compound & case & method & longest fluorine-silicon bond length in the adsorbate [Å] \\
\hline
SiF4 adsorbed on the Si-terminated TaSi2(10-12) surface pre-covered by 3.9 Cl nm⁻² & surface cell area 1.53 nm² & rev-vdW-DF2 & 1.58 \\